Computed values

- N + Cs system (two neutral atoms in free space), zero of energy at infinitely separated atoms, lowest electronic state obtained: scalar-relativistic ωB97M-V (remark: not checked against measurements) interatomic potential energy U(r) at r = 0.2 Å 7103.5 eV, interatomic potential energy U(r) at r = 0.25 Å 4384.1 eV, interatomic potential energy U(r) at r = 0.3 Å 2892.2 eV, interatomic potential energy U(r) at r = 0.35 Å 2016.2 eV, interatomic potential energy U(r) at r = 0.4 Å 1454.4 eV, interatomic potential energy U(r) at r = 0.45 Å 1064.7 eV
- a-In–Ga–Zn–O with cation ratio In:Ga:Zn = 2:1:1, O atom (bonded to 2 In and 2 Zn at 1.92 to 2.17 Å), defect-free, melt-quenched sample 1: HSE06 on r2SCAN geometries (remark: such values missed their lab check; a learned potential made the glass; the sign means little, as η is near 1) ¹⁷O quadrupole coupling constant (C_Q) -1.45 MHz
- dissociative electron capture by gaseous RhHCl2 to give RhHCl⁻ and atomic chlorine: ωB97M-V//ωB97X-D3(BJ) (remark: not checked against measurements; a ground state's spin is unsure) thermochemical reaction threshold ΔE(0 K) 0.63 eV
- wurtzite CoO(0001) with 5.7 bridging OH per nm² (a model of cobalt's native oxide), reaction O-H* + Ru(EtCp)2 → O-Ru(EtCp)* + EtCpH (Ru(EtCp)2 = bis(ethylcyclopentadienyl)ruthenium) at a full inhibitor layer of acetylacetone (enol) (bound by Hacac + OH* → C5H7O2* + H2O; 2.8 per nm²), less one molecule per cell,, 1.40 nm² cell, gas at 10 Pa: transition-state theory on optB88-vdW//r2SCAN+rVV10 (remark: not checked against measurements; an unconfirmed saddle; other bonds change too; this method nearly closes the oxide's gap; with estimated vibrations) log10(r_net / s⁻¹) per site at 150 °C, competing reactions neglected -19.5, log10(r_net / s⁻¹) per site at 250 °C, competing reactions neglected -15.9, log10(r_net / s⁻¹) per site at 350 °C, competing reactions neglected -13.5
- vacancy–substitutional complex V_S–Ti_Mo in a freestanding 2H-MoS2 sheet: rev-vdW-DF2 (remark: such values missed their lab check) ε(2−/−) − Ev 1.74 eV, Ec − ε(2−/−) -0.01 eV, ε(-1/-2) − E_vac -4.42 eV
- nickel silicide (Ni2Si) in Pnma, copper-for-nickel substitution, 4c Ni position, closest atom Si at 2.29 Å: PBEsol + defect scattering theory (remark: not checked against measurements) Tr(Δρ0)/(3c) (c → 0) 3.03 μΩ cm per at.%
- HfF4(100) plus one HfF4 unit, reaction Hf* + 4 F* + 2 Hhfac(g) → HfF2(hfac)2(g) + 2 HF(g) at the added Hf atom (originally bonded to 6 F), surface area of 1.52 nm² per cell: RPBE//r2SCAN+rVV10 (remark: r2SCAN+rVV10 missed its lab check on which materials etch) overall energy of reaction per atom etched 0.20 eV
- Hf(NEtMe)4 adsorbed on hydroxylated monoclinic ZrO2(-111), with 4.5 bridging OH per nm², molecular adsorption, coverage 0.75 nm⁻²: ωB97M-V//r2SCAN+rVV10 (remark: not checked against measurements; at best metastable, as a reacted form is lower in r2SCAN+rVV10; a bond of the surface opens) ΔE_ads (negative means binding) -2.45 eV
- HfO2 (Pca2₁) doped with Ti at 6.25% of the cation sublattice, stress-free cell, one SQS of composition Hf30Ti2O64, uniform +P to -P reversal, polar ↔ spacer layers: PBEsol (remark: not checked against measurements) polarisation switching barrier 69.5 meV per formula unit, end-point energy difference of the switching path (final minus initial) at fixed dopant arrangement 0.0 meV per formula unit, spontaneous polarisation along c, taken as half the switched charge 54.5 μC cm⁻²
- aqueous reaction in which H2O2 oxidizes Si(OH)2F-H at its Si–H bond, 3 additional explicit water molecules, 1 M etchant, stepwise oxidation: ωB97M-V/SMD//B3LYP-D4 (remark: this method missed its lab check) gas-phase electronic term ΔE‡_gas of the Gibbs energy of activation at 25 °C 37.4 kJ mol⁻¹, implicit solvation contribution to the free energy barrier at 25 °C 12.1 kJ mol⁻¹, contribution of the zero-point energy change to the free energy of activation at 25 °C 2.9 kJ mol⁻¹, thermal enthalpy contribution to the Gibbs free energy of activation at 25 °C -1.8 kJ mol⁻¹, ΔG‡ − ΔH‡ at 25 °C (entropic term, −TΔS‡) 52.9 kJ mol⁻¹
- a-In-Ga-O (cation ratio In:Ga = 1:1), Ga atom (bonded to 6 O; to 5 O without the defect; 2.58 Å from the defect) at interstitial H (charge -1; as a hydroxyl; nearest metals Ga at 2.4 Å, Ga at 2.4 Å, Ga at 2.6 Å, In at 2.9 Å and In at 3.1 Å): LAK on r2SCAN geometries (remark: such values missed their lab check; a learned potential made the glass; it may ionize in a larger cell; metals trap two of the electrons, and in HSE06 such forms are almost never as stable as charge +1; includes a lasting rearrangement of the glass) NQCC C_Q for Ga-71 -4.2 MHz
- acetic acid adsorbed on amorphous HfO2 with 6.7 OH per nm², molecular adsorption, coverage 0.84 nm⁻²: rev-vdW-DF2//r2SCAN+rVV10 (remark: not checked against measurements; one small patch, and a learned potential made the glass) ΔE_ads (negative means binding) -1.14 eV
- 4H-CSi, fluorine-for-carbon substitution, 4H polytype, charge +2, spin 1/2, on the quasi-cubic site of C, about Cs symmetry, nucleus: Si with 4 C at 1.88 to 1.89 Å, 3.14 Å from the atom with the most spin: DD-PBE0 on HSE06 geometries (remark: this charge is never the stable one) atomic spin population (Voronoi partitioning) 0.018 electrons
- AlN(10-10), with one NH2 on each top Al and one H on each top N, after replacing 2.2 NH2 per nm² by Cl, reaction NH2(surface) + 1/2 Cl2(g) → Cl(surface) + 1/2 N2(g) + H2(g), 0.93 nm² cell: rev-vdW-DF2//r2SCAN+rVV10 (remark: not checked against measurements) integral reaction energy at this coverage, averaged from zero coverage -1.00 eV
- interstitial O at the 180° domain wall on (010) in polar orthorhombic (Pca21) Hf0.5Zr0.5O2, tetragonal distortion pattern retained, polar layers in registry, cations ordered in alternating (001) planes, q = -2, defect at fractional coordinates (0, 0, 0.5) of the nonpolar parent, 53 Å² of wall per defect, wall migration without O atoms leaving their cation tetrahedra: PBEsol on r2SCAN+rVV10 geometries (remark: not checked against measurements; the defect partly reverses its neighbours; the defect changes its form as the wall passes; a layer can be half reversed, so the wall's places are only nominal; the extra O can hold its layer partly reversed; the wall slides freely from some places; uncorrected for its images' field, which can attract the wall) highest overall energy barrier for domain-wall motion past the defect in the easier direction 0.463 eV, highest overall energy barrier for domain-wall motion past the defect in the harder direction 0.485 eV
- gas-phase reaction AlEt3(AsH3) → AlEt3 + AsH3: a collision-limit estimate on PBE0-D3(BJ) (remark: not checked against measurements) common logarithm of an upper bound on the high-pressure-limit rate constant in s⁻¹ at 200 °C 12.6
- C2H6 adsorbed on Si-terminated ZrSi2(021) (axes c < a < b): optB88-vdW//rev-vdW-DF2 (remark: the same calculation in rev-vdW-DF2 missed its lab check on binding energies) adsorption free energy in the harmonic approximation at 200 °C and 10 Pa 0.68 eV, adsorption free energy in the harmonic approximation at 300 °C and 10 Pa 0.86 eV, adsorption free energy in the harmonic approximation at 400 °C and 10 Pa 1.04 eV
- aqueous [ScCl(H2O)7]²⁺, square antiprismatic, singlet: ωB97M-V/SMD//B3LYP-D4 with no outer waters WBI(Sc–Cl) 0.61, smallest Wiberg bond order among the Sc–OH2 bonds 0.28, max Wiberg BO for Sc–aqua bonds 0.33
- borophosphosilicate glass with a 3:2:14 molar ratio of boron to phosphorus to silicon (model composition Si28B6P4O75), one NO molecule, at one cell's bottleneck, in a ring of 5 Si, 1 B, 1 P and 7 O atoms, centred 2.21 Å from the nearest atom of the undisturbed glass, closest contact N to B 2.52 Å, at the transition state: r2SCAN+rVV10 (remark: the glass is a bond-switching model; the search can miss sites where the gas takes an electron or reacts) net AIM charge on the molecule -0.01 e, molecular spin moment ratio μ_mol/μ_free 0.96, separation of the bonded atoms in the molecule 1.164 Å, max. glass-atom displacement 0.44 Å, energy cost of deforming the glass 0.27 eV
- solute Mn atom at the [1-10] symmetric tilt CSL boundary Σ19(331) in FCC Cu, X_Cu substitutional at the GB, distance to GB plane 1.8 Å, one X atom per 1.11 nm²: r²SCAN (remark: this method missed its lab check) ΔE_seg (bulk Cu substitutional reference, negative = exothermic segregation) 0.03 eV
- Ti in bcc Mo at the Σ = 3 symmetric tilt boundary, GB plane (111), rotation axis [1-10], segregation site: most open Mo, boundary area per solute atom = 0.69 nm²: r²SCAN (remark: this method missed its lab check) ΔE_seg (bulk Mo substitutional reference, negative = exothermic segregation) 0.19 eV
- conversion of [SiO2(OH)2]²⁻ and H4SiO4 to [SiO(H2SiO4)(OH)2]²⁻ and H2O in the aqueous phase, ligand, in any protonation state: silicate: ωB97M-V/SMD//B3LYP-D4 with 12 explicit outer waters (remark: not checked against measurements, and ωB97M-V/SMD's mean absolute error on binding constants is 1.8 log units) log K at 25 °C 2.6, standard Gibbs free energy of reaction at 25 °C -14.9 kJ mol⁻¹
- gas-phase reaction V(OiPr)4 → V(OH)(OiPr)3 + propene: r2SCAN-D4//PBE0-D3(BJ) (remark: not checked against measurements) enthalpy change of the reaction at 298 K 77.6 kJ mol⁻¹
- SiH3 adsorbed on Co/Si-terminated CoSi(100), in-plane cell area 1.17 nm²: optB88-vdW//rev-vdW-DF2 (remark: not checked against measurements; at best metastable in rev-vdW-DF2) average formation energy per adsorbate with respect to SiH4 and H2 gases, 7.7 adsorbates/nm² -0.55 eV, average formation energy per adsorbate with respect to SiH4 and H2 gases, 10.2 adsorbates/nm² 0.02 eV